Au2CsK2(100) surface [Cmc21] (7.7-Å-thick slab) was studied in r2SCAN, where its surface energy σ equals 0.18 J m-2.

ordered Al2Sn0.5Si0.5Te [I-4] was studied in TASK, where its electron effective mass m* equals 0.34 m₀.

Re substituting for Ni in L12 Ni3Ge [Pm-3m] (1 in 24) was studied in PBEsol, where its substitution energy E_sub equals 1.79 eV.

CaSbSr(100) surface [I4/mmm] (7.2-Å-thick slab) was studied in r2SCAN, where its WF equals 2.89 eV.